Simulation summary

Calculations on Li2GeTeO6 (R3) (temperature: 300, grain: 20) with Boltzmann equation in PET-MAD, on a structure that the potential relaxed and DFT didn't yield a fractional contribution of the wave-like channel to κ_ph at T = 300 K from the BTE using a machine-learning potential (MLP) of 2.80 %, a four-phonon scattering fraction for heat-carrying phonons at 300 K (BTE, MLIP) of 7.1 %, a Λ_50 at 300 K (phonon BTE, MLIP) of 34.0 nm, a lattice thermal conductivity along the a axis at 300 K from the Boltzmann transport equation with a machine learning interatomic potential of 12.53 W m⁻¹ K⁻¹, a κ_ph,b (300 K, MLIP + BTE) of 12.53 W m⁻¹ K⁻¹ and a c-axis phonon thermal conductivity κ_ph at T = 300 K (Boltzmann transport equation, MLFF) of 15.27 W m⁻¹ K⁻¹.